According to r2SCAN, Au on Nb's site in ferroelectric LiNbO3 [R3c] (remark: this charge state isn't settled) has a distance between Au and its nearest neighbor O in the +1 charge state of 1.97 Å and a magnitude of the Au displacement from its lattice site for defect charge +1 of 0.16 Å.

According to DD-RSH-CAM, the Auᵢ defect in HfZrO₄ [P2₁] (an ordered alloy) has a distance between Au and its nearest neighbor O in the +4 charge state of 1.94 Å, a distance between Au and its nearest neighbor O in the +3 charge state of 1.94 Å, a distance between Au and its nearest neighbor O in the +2 charge state of 2.02 Å, a distance between Au and its nearest neighbor O in the +1 charge state of 2.09 Å and a distance between Au and its nearest neighbor O in the -1 charge state of 2.44 Å.

According to HSE06, the Au_{Li} defect in LiNbO3-type LiTaO₃ has a distance between Au and its nearest neighbor O in the +4 charge state of 1.97 Å, a magnitude of the Au displacement from its lattice site for defect charge +4 of 0.30 Å, a distance between Au and its nearest neighbor O in the +2 charge state of 1.96 Å, a magnitude of the Au displacement from its lattice site for defect charge +2 of 0.75 Å, a distance between Au and its nearest neighbor O in the 0 charge state of 2.16 Å and a magnitude of the Au displacement from its lattice site for defect charge 0 of 0.62 Å.